First-principles data

Task: estimate the r²SCAN+rVV10 result for a surface Ga atom (bonded to 3 O, and to N of the adsorbate; 1.0 Å below the adsorbate-free surface's top heavy atom) beside reacted Zr(NMe2)4 (turned into C8H25N4Zr (with H from the slab, on Ga and O)) on amorphous InGaZnO4 bearing 6.9 OH groups per square nanometer (surface coverage 0.86 nm⁻²) (remark: one small patch, and a learned potential made the glass; the surface is metastable, as it has a lower form; other products may be lower).
Answer: smallest bonded Ga–O distance 1.84 Å, length of the longest gallium–oxygen bond 1.88 Å and Ga–N bond length to the adsorbate 1.96 Å